DFT results

SevenNet-0+D3(BJ) (machine-learned potential) predicts that In$_2$NP in P3m1 ((0001) biaxial strain, ε$_∥$ = +1.5%, ε$_⊥$ = 0) (remark: without LO-TO splitting) has a highest phonon wavenumber at q = 0 (without LO–TO splitting) of 466 1/cm. SG4 predicts that Ta$_3$NbCo$_4$Ge$_4$ in P$\bar{4}$3m (ε_[110] = +1%, uniaxial) has a calculated band gap of 1.15 eV. PBEsol gives CaCu4In in F-43m a B$_0$ of 99 GPa. HSE06 gives NaLi$_3$Cu$_4$S$_4$ in C2/m an E$_f$ of -0.82 eV per atom. PBEsol gives Ba3Sc4O9 in R-3 (+1.5% biaxial strain in the (11-20) plane) a strain energy per atom of 5.289 meV atom⁻¹ and a direction-averaged in-plane stress σ$_{ip}$ (positive for tension) of 3.904 GPa. r2SCAN predicts that LuGaO3 in R32 (on the lattice of ScGaO3) has an average nearest-neighbour interatomic distance of 1.987 Å and an average distance from the Lu site to its 6 nearest neighbors of 2.160 Å. HSE06 predicts that Mg3ZnO4 in R-3m (-1.5% uniaxial strain along [0001]) has a calculated band gap of 5.30 eV. SG4 predicts that FrScTe$_2$ in P6$_3$/mmc (remark: doubtful) has a static relative permittivity of 16.8. PBEsol+DMFT gives MnRh$_2$Al$_3$ in P4/mmm a largest long-lived d-shell local moment in the paramagnetic state of 2.434 μB and a largest instantaneous d-shell moment m$_{inst}$ of 2.878 μB. SevenNet-0 (machine-learned potential) predicts that GaAlB$_2$N$_4$ in Pm has a B$_0$ of 257 GPa. MACE-MPA-0 (machine-learned potential) gives NaLi$_2$MoF$_6$ in R$\bar{3}$ (ε_[0001] = +1.5%, uniaxial) a strain energy per atom of 0.808 meV atom⁻¹ and a σ (uniaxial, tension positive) of 1.359 GPa. PBEsol+D3(BJ) gives In$_2$Al$_4$Se$_3$S$_3$ in Cm (remark: doubtful: it includes the strain energy of another functional's geometry) an enthalpy of mixing ΔH$_{mix}$ from the C2/m end members InAl$_2$S$_3$ and InAl$_2$Se$_3$ of -6.206 meV atom⁻¹.